First-principles data

formula & space group & theory & remark & wavenumber of the most imaginary phonon mode [cm-1] \\
\hline
Mn2P3O10 & P21/m & r2SCAN+U & has imaginary modes & -151 \\